Calculated properties

Co6FeMn (space group P4/mmm, tetragonal), at 6 GPa by DFT-PBE -> mean density of states in a window of roughly ±0.2 eV centred on EF 1.492 states/eV per atom, DOS spin polarization near EF 38.44 %, maximum local spin moment 2.301 μB
Nb3TaC2N2 (space group Cm, monoclinic), -1% uniaxial strain along [010] by DFT-PBE -> mean density of states in a window of roughly ±0.2 eV centred on EF 0.420 states/eV per atom
ZrNbO4 (space group P-4m2, tetragonal), +2.4% biaxial strain in the (001) plane by BLYP (remark: doubtful: the average over energy may be far from the value at the Fermi level itself, and can even change the other way) -> mean density of states in a window of roughly ±0.2 eV centred on EF 0.677 states/eV per atom
SnTi (space group P-3m1, trigonal) by MS2 -> mean density of states in a window of roughly ±0.2 eV centred on EF 0.827 states/eV per atom, mean magnitude of the group velocity on the Fermi surface 2.984 10⁵ m/s, DOS spin polarization near EF -29.28 %, maximum local spin moment 1.055 μB